We ran DFT-r2SCAN on WFe2Pt9 in P4/mmm, no. 123 and found that its sizes of spin moments (with spin-orbit coupling, Fe) is 3.55 μB.